Calculations on the neutral hydrogen interstitial (H_i) in NTiZr2 in #71 (36-atom cell, chemical potentials of the pure elements) with r2SCAN+SOC yield a formation energy of -0.78 eV.
Calculations on the (11-20) surface of Sr2YSbO6 in R-3 (11.7 Å film) with HISS yield a calculated smallest direct gap of 4.810 eV.
With HSE06, we obtain for O substituting for F (site 1 of 6) in MgScAg2F7 in Imm2 (1 in 28) a substitution energy of 3.86 eV.
With vdW-DF2, we obtain for a substitutional chlorine impurity at the nitrogen site (Cl_N) in NSSc4 in #12 (1/6 substitution) (remark: doubtful: it includes the strain energy of another functional's geometry) a substitution energy of 1.56 eV.